Calculated properties

1. CoPd5GeSi2 (Amm2): HSE06 hybrid DFT electronic DOS in a window of about ±0.2 eV centered on the Fermi energy 0.297 states/eV per atom